Within SevenNet-l3i5 (machine-learned potential), Pb7S5Se2 in R-3m is found to have a lowest optical phonon frequency at Γ (imaginary shown as negative) of 16.58 1/cm.